With transition-state theory on rev-vdW-DF2//r2SCAN+rVV10, we obtain for the etch step (*Si)(*SiF)2SiF + HF(g) → (*SiF)2SiF2 + *SiH (HF breaking the Si-Si back bond) on F-covered Si(110) with one adatom bound to each topmost Si (1.25 nm² slab model) (remark: r2SCAN+rVV10 missed its lab check on barriers) a log base 10 of the number of barrier crossings per second per open site from the gas at 25 °C and 1 Torr of -19.9, a log base 10 of the number of barrier crossings per second per open site from the gas at 250 °C and 1 Torr of -10.0, a log base 10 of the number of barrier crossings per second per open site from the gas at 600 °C and 1 Torr of -4.6, a log10 of the elementary-step rate constant in s⁻¹ from the adsorbed state at T = 25 °C of -13.9 and a log10 of the elementary-step rate constant in s⁻¹ from the adsorbed state at T = 250 °C of -2.8.

With transition-state theory on RPBE//r2SCAN+rVV10, we obtain for the reaction O-Zr(C5H5)(NMe2)2* + NH3 → O-Zr(C5H5)(NH2)(NMe2)* + HNMe2 (co-reactant's ligand exchange; following O-H* + ZrCp(NMe2)3 → O-Zr(C5H5)(NMe2)2* + HNMe2; the grafted Zr is bonded to one O of the surface) on α-cristobalite SiO2(101) with 4.9 single Si-OH groups per nm² (lateral cell area of 1.63 nm²) (remark: r2SCAN+rVV10 missed its lab check on barriers; a barrierless path may exist; a higher saddle may lie on the way; a lower path may exist; other bonds change too; the products lie above the transition state) a decadic logarithm of the rate per available site in 1/s, from the gas phase over the barrier, at 1 Torr and 100 °C of -10.7, a decadic logarithm of the rate per available site in 1/s, from the gas phase over the barrier, at 1 Torr and 200 °C of -8.3, a decadic logarithm of the rate per available site in 1/s, from the gas phase over the barrier, at 1 Torr and 300 °C of -6.6 and a decadic logarithm of the rate per available site in 1/s, from the gas phase over the barrier, at 1 Torr and 400 °C of -5.5.